DFT results

We ran r2SCAN meta-GGA on LaTeBr (space group Pnma) and found that its electronic permittivity by r2SCAN is 5.79.
When orthorhombic Cd2TiO4 (space group Pnma) is calculated with r2SCAN meta-GGA, the formation energy is -2.12 eV per atom.
When τ-Ni20Al3B6 is calculated with r2SCAN meta-GGA, the density is 7.85 g/cm³, the energy above competing phases is -18 meV/atom, the cohesive energy is 5.24 eV/atom and the states at Fermi level is 0.45 per eV per atom.
When the (001) surface of Mn2Ni2Sn3 (space group Pnma) (slab: large) is calculated with RPBE, the adsorption energy of H by RPBE is -0.41 eV, the adsorption energy of S by RPBE is -1.16 eV and the adsorption energy of H less that of S by RPBE is 0.75 eV.
When hexagonal Ta7Nb12N20 (space group P-6m2) is calculated with r2SCAN meta-GGA, the formation energy is -1.27 eV per atom.
We ran r2SCAN meta-GGA on the (001) facet of monoclinic Sr10As2Se7 (space group C2/m) and found that its surface energy is 0.53 J/m².
When tetragonal Rb2UO4 (space group I4/mmm) is calculated with r2SCAN meta-GGA, the density is 5.92 g/cm³, the energy above competing phases is -90 meV/atom and the cohesive energy is 5.46 eV/atom.
We ran r²SCAN+rVV10 on cubic Pb2La2O7 (space group Fd-3m) and found that its density is 8.08 g/cm³, its energy above competing phases is -118 meV/atom and its cohesive energy is 5.53 eV/atom.
We ran r²SCAN0 on monoclinic SnSi23O48 (space group C2/m) and found that its calculated band gap is 8.87 eV.
We ran DFT (PBEsol) on the (111) facet of cubic Sm2O3 (remark: 4f levels left out) and found that its ionization energy is 5.31 eV.
We ran r²SCAN+D4 on trigonal Bi3SCl7 (space group P3m1) and found that its formation energy is -1.07 eV per atom.
When rhombohedral YHfN2 (space group R-3m) is calculated with r2SCAN meta-GGA, the formation energy is -1.98 eV per atom.
When YNi4Ge (space group P6222) is calculated with r2SCAN meta-GGA, the shear modulus is 68 GPa and the Young's modulus is 180 GPa.
We ran r²SCAN+rVV10 on tetragonal CdPdIn2Te4 (space group I-42m) and found that its bulk modulus is 47 GPa.
When Zr2NbC3 (space group P63/mmc) is calculated with r2SCAN meta-GGA, the formation energy is -0.86 eV per atom.
When the (310) surface of Cr2B (space group I4/mcm) (no spin) is calculated with r2SCAN meta-GGA, the surface energy is 4.03 J/m².